First-principles data

ZnCd4S2Se3 (R3m), +2% biaxial strain in the (0001) plane, other dimensions held; DD-r2SCANH; calculated smallest direct gap 1.892 eV
BeCd2Te3 (P3m1), -1.2% biaxial strain in the (0001) plane; evGW0@r2SCAN; calculated smallest direct gap 2.104 eV
CdTiN$_{2}$ (R-3m), on the lattice of CdHfN2; AM05; calculated smallest direct gap 0.981 eV
Cs$_{2}$AuCl (Cmcm), -1.2% biaxial strain in the (001) plane; hybrid DFT (HSE06); calculated smallest direct gap 1.137 eV; E$_{strain}$ 0.753 meV atom⁻¹; mean in-plane normal stress in the tension-positive convention -0.238 GPa